Simulation summary

Task: estimate the r2SCAN+rVV10 result for the band of the bend of CH bonded to two C and Hf (mixed with the C-C stretch of CH bonded to two C and Hf; the highest in wavenumber of 6 such; 2 modes per cell) at the reacting site after the step O-Hf(C5H5)(NMe2)2* → O-HfH(C5H5)(NMe2)* + MeN=CH2 (earlier: HfCp(NMe2)3 binds at O-H and loses NMe2 as HNMe2) on α-cristobalite SiO2(101) with a single-silanol density of 4.9 nm⁻² (1.6 nm² cell) (remark: not checked against measurements; the product may have lower forms).
Answer: absolute IR intensity A per cell (E-field perpendicular to the surface) 1.8 km/mol

Q: What does DFT (PBEsol) give for the band of the symmetric C-H stretch of CH3 bonded to Si (3 modes per cell) at the reacting site after the step SiMe3(NMe2) → SiMe3* + NMe2* on bare α-Al2O3(0001) slab (1.4 nm² cell) (remark: not checked against measurements; the product may have lower forms)?
A: The absolute IR intensity A per cell (E-field perpendicular to the surface) is 11 km/mol.

Q: What does DFT (PBEsol) give for the band of the rock of NH2 bonded to Si (mixed with the motion of the slab's own bonds; the higher in wavenumber of 2 such; one mode per cell) on a-Si2N2O with 1.7 NH2, 3.4 OH and 3.4 NH surface sites per nm² (1.2 nm² cell) (remark: not checked against measurements; one small patch, and a learned potential made the glass; rough, from few k-points)?
A: The absolute IR intensity A per cell (E ∥ surface, both directions summed) is 22 km/mol.

Q: What does rev-vdW-DF2 give for the band of the Ge-H stretch of GeH bonded to Ge and two Si (2 modes per cell) at the reacting site before the step H* + H* → H2(g) (at the two atoms of one dimer (Ge-H and Ge-H)) on otherwise clean Si(001)-2×1 (2.4 nm² cell) (remark: not checked against measurements)?
A: The absolute IR intensity A per cell (E-field perpendicular to the surface) is 40 km/mol.

Q: What does rev-vdW-DF2 give for the band of the C-H stretch of CH3 bonded to N (the highest in wavenumber of 3 such; one mode per cell) at the reacting site after the step Hf(NEtMe)4 → Hf(NEtMe)3* + NEtMe* on bare (0001) facet of β-phase Si3N4 (1.5 nm² cell) (remark: not checked against measurements; the product may have lower forms)?
A: The absolute IR intensity A per cell (E-field perpendicular to the surface) is 0.3 km/mol.

Q: What does r2SCAN+rVV10 give for the band of the antisymmetric Si-H stretch of SiH3 bonded to Si (one mode per cell) at the reacting site after the step Si2H6(g) → Si2H5* + H* (at neighbouring atoms of two dimers in one row (bare Ge and bare Ge)) on clean Ge(001)-2×1 (2.6 nm² cell) (remark: not checked against measurements; this method's intensities are noisy on Si and Ge, and weak ones by twofold or more; the product may have lower forms)?
A: The absolute IR intensity A per cell (E-field perpendicular to the surface) is 54 km/mol.

Task: estimate the rev-vdW-DF2 result for the band of the N-H stretch of weakly hydrogen-bonded NH bonded to three Al (one mode per cell) at the reacting site after the step N-H* + HfCl4 → N-HfCl3* + HCl on AlN(10-10) slab with a single H adsorbed on every top-layer N and a single NH2 on every top-layer Al (0.9 nm² cell) (remark: not checked against measurements; the product may have lower forms).
Answer: absolute IR intensity A per cell (E-field perpendicular to the surface) 32 km/mol

Q: What does DFT (PBEsol) give for the band of the bend of OH bonded to two Zr (the lower in wavenumber of 2 such; 3 modes per cell) on hydroxylated monoclinic ZrO2(-111), with 2.3 terminal OH, 2.3 bridging OH and 2.3 H2O per nm² (1.3 nm² cell) (remark: not checked against measurements; rough, from few k-points)?
A: The absolute IR intensity A per cell (E ∥ surface, both directions summed) is 430 km/mol.